* W2Ta (space group No. 69): EAM (force field) volume 16.4 Å^3/atom
* In3GaNSb3 (space group Amm2): PET-MAD-S 1.6 (machine-learned potential) formation energy per atom -0.03 eV atom⁻¹